Sr4Te3 [R-3m, rhombohedral], +2% uniaxial strain along [11-20] by DFT-HSE06 => volume 41.6 Å³ per atom